First-principles data

transition-state theory on rev-vdW-DF2//r2SCAN+rVV10 gives the reaction MoO2Cl* + H2 → MoHOCl(OH)* on amorphous WO3 with 4.1 OH per nm² (a model of tungsten's native oxide), carrying the product of O-H* + MoO2Cl2 → O-MoO2Cl* + HCl (1.46 nm² cell, gas at 10 Pa) (remark: not checked against measurements; one patch of a glass that a learned potential made; the precursor's own reaction is doubtful; the product can fall back, so it assumes a further step that takes 1 s; with estimated vibrations) a log10 of the net turnover frequency in s⁻¹ at 150 °C, neglecting competing reactions of -19.7, a log10 of the net turnover frequency in s⁻¹ at 250 °C, neglecting competing reactions of -18.1, a log10 of the net turnover frequency in s⁻¹ at 350 °C, neglecting competing reactions of -17.1 and a log10 of the net turnover frequency in s⁻¹ at 450 °C, neglecting competing reactions of -16.3.
transition-state theory on r2SCAN+rVV10 gives the reaction N-H* + Si3H8 → N-SiH(SiH3)2* + H2 on amorphous Si3N4 with 4.3 NH2 and 4.3 NH per nm² (1.16 nm² cell, gas at 10 Pa) (remark: this method missed its lab check on sticking probabilities; a higher saddle may lie on the way; a lower path may exist; its edge-sharing tetrahedra may be unusually reactive; one patch of a glass that a learned potential made; the slab has a lower form; with estimated vibrations) a log10 of the net turnover frequency in s⁻¹ at 150 °C, neglecting competing reactions of -11.4, a log10 of the net turnover frequency in s⁻¹ at 250 °C, neglecting competing reactions of -9.6, a log10 of the net turnover frequency in s⁻¹ at 350 °C, neglecting competing reactions of -8.3 and a log10 of the net turnover frequency in s⁻¹ at 450 °C, neglecting competing reactions of -7.4.
transition-state theory on rev-vdW-DF2//r2SCAN+rVV10 gives the reaction MoF6 → MoF5* + F* at a full inhibitor layer of butanethiol (bound by BuSH → C4H9* + S* + ½ H2; 2.7 per nm²), less one molecule per cell, on bare W(110) (1.48 nm² cell, gas at 10 Pa) (remark: not checked against measurements; from a constrained structure, not a true saddle; with estimated vibrations) a log10 of the net turnover frequency in s⁻¹ at 250 °C, neglecting competing reactions of 4.2, a log10 of the net turnover frequency in s⁻¹ at 400 °C, neglecting competing reactions of 4.1 and a log10 of the net turnover frequency in s⁻¹ at 550 °C, neglecting competing reactions of 4.1.
transition-state theory on optB88-vdW//r2SCAN+rVV10 predicts that the reaction O-H* + Ru(tmm)(CO)3 → O-Ru(CO)3(tmm·H)* (Ru(tmm)(CO)3 = tricarbonyl(trimethylenemethane)ruthenium) at a full inhibitor layer of acetylacetone (enol) (bound by Hacac + OH* → C5H7O2* + H2O; 3.3 per nm²), less one molecule per cell, on a-HfO2 (6.7 OH/nm²) (1.19 nm² supercell, gas pressure 10 Pa) (remark: not checked against measurements; a higher saddle may lie on the way; an unconfirmed saddle; one patch of a glass that a learned potential made; the product can fall back, so it assumes a further step that takes 1 s; with estimated vibrations) has a log10 of the net turnover frequency in s⁻¹ at 150 °C, neglecting competing reactions of -23.5, a log10 of the net turnover frequency in s⁻¹ at 250 °C, neglecting competing reactions of -21.8 and a log10 of the net turnover frequency in s⁻¹ at 350 °C, neglecting competing reactions of -20.6.
transition-state theory on optB88-vdW//r2SCAN+rVV10 predicts that the reaction CoCp(CO)2 → CoCp(CO)2* (between the inhibitors; CoCp(CO)2 = dicarbonyl(cyclopentadienyl)cobalt) at a full inhibitor layer of bis(dimethylamino)dimethylsilane (bound by SiMe2(NMe2)2 → SiC6H17N2* + ½ H2; 1.9 per nm²) on bare ruthenium(0001) (1.57 nm² supercell, gas pressure 10 Pa) (remark: not checked against measurements; from a constrained structure, not a true saddle; the inhibitors move aside, over an unknown barrier; the top may be a constrained point on the way into the layer; with estimated vibrations) has a log10 of the net turnover frequency in s⁻¹ at 150 °C, neglecting competing reactions of 1.4, a log10 of the net turnover frequency in s⁻¹ at 250 °C, neglecting competing reactions of -0.7 and a log10 of the net turnover frequency in s⁻¹ at 350 °C, neglecting competing reactions of -2.9.
transition-state theory on rev-vdW-DF2//r2SCAN+rVV10 predicts that the reaction O-H* + HfI4 → O-HfI3* + HI on SiOCH, modeled as methylated amorphous SiO2 with 2.8 Si-CH3 and 1.4 OH per nm² (1.45 nm² supercell, gas pressure 10 Pa) (remark: this method missed its lab check on sticking probabilities; one patch of a glass that a learned potential made; the slab may have a lower form) has a log10 of the net turnover frequency in s⁻¹ at 150 °C, neglecting competing reactions of 2.9, a log10 of the net turnover frequency in s⁻¹ at 250 °C, neglecting competing reactions of 2.0, a log10 of the net turnover frequency in s⁻¹ at 350 °C, neglecting competing reactions of 1.5 and a log10 of the net turnover frequency in s⁻¹ at 450 °C, neglecting competing reactions of 1.1.
transition-state theory on r2SCAN+rVV10 predicts that the reaction Ru(chd)(CO)3 → C9H7O3Ru* + H* (by C-H scission, on the surface's metal atoms; Ru(chd)(CO)3 = tricarbonyl(1,3-cyclohexadiene)ruthenium) at a full inhibitor layer of butylphosphonic acid (bound by BuPO3H2 → PC4H10O3* + ½ H2; 5.6 per nm²), less one molecule per cell, on bare TiN(100) (1.78 nm² cell, gas at 10 Pa) (remark: not checked against measurements; from a constrained structure, not a true saddle; the final products' energy is unknown; with estimated vibrations) has a log10 of the net turnover frequency in s⁻¹ at 150 °C, neglecting competing reactions of -36.9, a log10 of the net turnover frequency in s⁻¹ at 250 °C, neglecting competing reactions of -30.2 and a log10 of the net turnover frequency in s⁻¹ at 350 °C, neglecting competing reactions of -25.6.
transition-state theory on rev-vdW-DF2//r2SCAN+rVV10 predicts that the reaction O-H* + Ru(tmm)(CO)3 → O-Ru(CO)3(tmm·H)* (Ru(tmm)(CO)3 = tricarbonyl(trimethylenemethane)ruthenium) at a full inhibitor layer of (dimethylamino)trimethylsilane (bound by SiMe3(NMe2) + H* → SiC3H9* + C2H7N; 2.7 per nm²) on amorphous MoO3 slab with a surface OH density of 4.1 per nm², modeling the native oxide on molybdenum (1.46 nm² supercell, gas pressure 10 Pa) (remark: not checked against measurements; a higher saddle may lie on the way; a surface atom is drawn up, over an unknown barrier; an unconfirmed saddle; one patch of a glass that a learned potential made; the product can fall back, so it assumes a further step that takes 1 s; with estimated vibrations) has a log10 of the net turnover frequency in s⁻¹ at 150 °C, neglecting competing reactions of -17.1, a log10 of the net turnover frequency in s⁻¹ at 250 °C, neglecting competing reactions of -16.4 and a log10 of the net turnover frequency in s⁻¹ at 350 °C, neglecting competing reactions of -15.9.